DFT results

Formula & Symmetry & System & Method & Result \\
\hline
TiMo$_{2}$Se$_{2}$Te$_{4}$ & P3m1 & - & HSE06 & calculated HOMO-LUMO gap 0.038 eV \\
Cu$_{2}$GeS$_{2}$Se (010) surface & Imm2 & 11.2 Å thick film & r2SCAN & surface formation energy 0.41 J/m² \\